{"formula": "single H substituting for one O in amorphous In–Sn oxide of composition In:Sn = 1:1", "case": "5 sampled sites that can trap electrons, Fermi level at the conduction band minimum", "xc": "HSE06 hybrid DFT", "remark": "a learned potential made the glass; not checked against measurements", "percentage of sites favoring the +1 charge state energetically [%]": 100}
{"formula": "interstitially incorporated H in amorphous In–Ga–Sn–Zn–O (atomic ratio In:Ga:Sn:Zn = 2:1:1:2)", "case": "18 sampled sites that can trap electrons, Fermi level at the conduction band minimum", "xc": "HISS", "remark": "a learned potential made the glass; not checked against measurements", "percentage of sites favoring the +1 charge state energetically [%]": 89, "percentage of sites favoring the -1 charge state energetically [%]": 11}